Calculated properties

Crystal & Space group & System & Functional & Remark & Result \\
\hline
SiH3(NMe2) adsorbed on Si(100)-(2×1), with one NH2 and one H on each dimer, and every NH2 on the same side of the row & - & molecular adsorption, coverage 0.85 nm⁻² & RPBE-D3//r²SCAN+rVV10 & not checked against measurements & ΔE$_{ads}$ (negative means binding) -0.36 eV \\
combined attack of HF and H$_3$O⁺ on a Si(OH)$_2$F-OSi(OH)$_3$ cluster representing SiO$_2$ with Si–O bond rupture in aqueous medium & - & 3 additional explicit water molecules, 1 M preassociated etchant, associative pathway & DLPNO-CCSD(T)/CBS//B3LYP-D4 plus ωB97M-V/SMD solvation & this method missed its lab check & ΔG$_{PC}$ relative to isolated reactants (T = 25 °C) 15.9 kJ/mol \\
N dangling bond (backed by three Ga) with added H near the interface of SiO2 on the polar faces of GaN & - & 1.0 Å into the GaN from its (000$\bar{1}$) nitrogen-face interface with SiO$_2$ (interface 2) & HSE06 & one site in one model; a lower structure may be missing; not checked against measurements & binding energy (positive if bound) relative to interstitial H 4.8 Å into the GaN (Fermi level at the VBM of GaN) 1.96 eV; binding energy (positive if bound) relative to interstitial H 4.8 Å into the GaN (Fermi level at mid-gap of GaN) 3.56 eV; binding energy (positive if bound) relative to interstitial H 4.8 Å into the GaN (Fermi level at the CBM of GaN) 2.88 eV \\
β-silicon nitride & - & Sb replacing N, nitrogen site having 3 silicon neighbours, mean distance 1.74 Å, excess of spin-up over spin-down worth 1 μB at charge +1 and 0 μB at charge 0 & r²SCAN & it has rearranged away from the named sites; one charge is never the lowest (negative U); such values missed their lab check & structural relaxation energy of the q = +1 state from the atomic positions of the q = 0 state 1.03 eV; Huang–Rhys factor in charge state +1, starting from the geometry of charge state 0 21; ħΩ (charge +1, +1/0 configuration coordinate) 43 meV; structural relaxation energy of the q = 0 state from the atomic positions of the q = +1 state 1.23 eV; Huang–Rhys factor in charge state 0, starting from the geometry of charge state +1 25; ħΩ (charge 0, +1/0 configuration coordinate) 44 meV \\
AlN(0001) covered by 3/4 ML NH$_2$ + 1/4 ML NH$_3$ at Al atop sites & - & band of the scissor of NH2 bonded to Al (the higher in wavenumber of 2 such; 2 modes per cell), cell area 1.0 nm² & PBEsol & not checked against measurements; the slab has an unscreened polarization field; rough, from few k-points & IR intensity per cell summed over both in-plane directions 44 km/mol \\
amorphous mixed oxide of indium, gallium and zinc in the atomic proportions 4:2:3 & - & In atom (neighbours O at 2.11, 2.13, 2.14, 2.15 and 2.16 Å; nearest metal Zn at 3.03 Å; 3.25 Å from the defect) at an O vacancy (charge +1; the missing O was bonded to 1 In, 1 Ga and 1 Zn; nearest metals Ga at 1.7 Å, In at 2.0 Å, Zn at 2.3 Å, In at 3.2 Å and Zn at 3.4 Å) & r²SCAN & a learned potential made the glass; this form is never the stable one in HSE06 & s-channel spin population in the atom's projector augmented-wave sphere -0.001 electrons; p-orbital spin population in the atom's PAW sphere -0.001 electrons; on-site d spin population (PAW sphere) 0.000 electrons \\
gaseous WOI & - & name: iodooxotungsten & PBE0-D3(BJ)//ωB97X-D3(BJ) & not checked against measurements & ionisation energy (vertical) 8.64 eV; AIE 8.18 eV \\
freestanding Hf$_{0.5}$Zr$_{0.5}$O$_2$ membrane with (010) faces and 6 cation layers, derived from the polar oIII polymorph (Pca2_1) & - & c is the polar axis, cation planes alternate between Hf and Zr, in-plane strain -3% (biaxial), nothing adsorbed & r²SCAN+rVV10 & not checked against measurements & vertical distance from cation layer 1 to cation layer 2, counted from the surface and averaged over the upper and lower faces 2.647 Å; vertical distance from cation layer 2 to cation layer 3, counted from the surface and averaged over the upper and lower faces 2.741 Å; vertical distance from cation layer 3 to cation layer 4, counted from the surface and averaged over the upper and lower faces 2.408 Å \\
amorphous Ta$_2$O$_5$ with 4.7×10¹⁴ OH/cm² & - & reaction O-H* + Zr(NMe2)4 → O-Zr(NMe2)3* + HNMe2 (first ligand exchange), 1.27 nm² surface cell & r²SCAN+rVV10 & not checked against measurements; one patch of a glass that a learned potential made; other bonds change too & net reaction energy including product desorption, from separated reactants to separated products -1.78 eV; desorption energy of the gaseous product 0.41 eV \\
SiH(NMe2)3 adsorbed on bare rutile SnO2(110) & - & molecular adsorption, coverage 0.78 nm⁻² & rev-vdW-DF2//r²SCAN+rVV10 & not checked against measurements; depends on the slab's thickness; at best metastable, as a reacted form is lower in r2SCAN+rVV10 & ΔE$_{ads}$ (negative means binding) -1.99 eV \\
the reaction CH3Cl* → CH3* + Cl* on Rh(111) & - & - & harmonic transition-state theory on RPBE//rev-vdW-DF2 & - & log10(k$_f$/s⁻¹) at 200 °C 3.0; log10(k$_f$/s⁻¹) at 300 °C 4.8; log10(k$_f$/s⁻¹) at 400 °C 6.1; log10 of the backward rate constant in site⁻¹ s⁻¹ at 300 °C and unit coverages -2.0; reactive sticking coefficient at 300 °C (log10) -11.3 \\
low-density amorphous structure of InGaZnO$_4$ at 5.53 grams per cubic centimetre & - & O atom (bonded to 2 Ga; 3.32 Å from the defect) at interstitial H (charge -1; as a hydroxyl; nearest metals Zn at 2.4 Å, Zn at 2.6 Å, In at 2.8 Å, Zn at 3.2 Å and In at 3.3 Å) & LAK on r²SCAN geometries & such values missed their lab check; a learned potential made the glass; metals trap two of the electrons, and in HSE06 such forms are almost never as stable as charge +1; the sign means little, as η is near 1 & ¹⁷O quadrupolar coupling constant C_Q 4.71 MHz \\
ScAuAl & No. 190 & r2SCAN-optimized geometry & r²SCAN & - & ρλ along the a axis at constant λ 42.5 ×10⁻¹⁶ Ω m²; ρλ along the c axis at constant λ 15.3 ×10⁻¹⁶ Ω m²; ρ$_{0λ}$ from the directionally averaged conductivity in the constant-mean-free-path approximation 26.6 ×10⁻¹⁶ Ω m² \\
bond scission of adsorbed CH$_3$NC(CH$_3$)NCH that gives CH$_3$NC(CH$_3$)NC* and H* on iridium (111) & - & - & r²SCAN+rVV10//rev-vdW-DF2 & not checked against measurements & reaction energy relative to isolated adsorbed species, without coadsorbate interactions -0.14 eV \\
Mo-site-doped 2H-MoS$_2$ (P63/mmc) with an atomic ratio V/(Mo + V) of 4.17% (7.7×10²⁰ cm⁻³) & - & bulk layered structure, periodically repeated neutral impurities, r2SCAN+rVV10 lattice of the pure host, spin-orbit coupling not included & HSE06 on r²SCAN+rVV10 geometries & not checked against measurements & Fermi level penetration into the valence band (rigid bands of the pure host, same hole density) 0.408 eV; N(E$_F$) of the undoped host with rigid bands at the same hole concentration 3.2e+21 per eV per cm³ \\
amorphous mixed oxide of indium, gallium and zinc in the atomic proportions 10:1:1 & - & In atom (bonded to 5 O at 2.07 to 2.24 Å), quenched sample no. 1, free of defects & r²SCAN with semicore states & such values missed their lab check, which had only other elements; a learned potential made the glass & ¹¹⁵In NQCC (C_Q) 132 MHz \\